DFT results

[LAK with a full core hole on r²SCAN geometries] underdense amorphous InGaZnO4 of density 5.53 g/cm³, O atom (neighbours Ga at 1.82 Å (which has 4 O), Ga at 1.84 Å (4 O), Zn at 1.97 Å (3 O); 2.66 Å from the defect) at an O vacancy (charge 0; the missing O was bonded to 2 Ga and 2 Zn; nearest metals Ga at 1.2 Å, Zn at 1.8 Å, Zn at 1.9 Å, Ga at 2.6 Å and Ga at 2.9 Å) (remark: such values missed their lab check; a learned potential made the glass): oxygen K-edge absorption threshold shift ΔE relative to the same atom in the absence of the defect = 0.05 eV, O K-edge XAS centroid shift vs. the same atom in the defect-free structure = -0.13 eV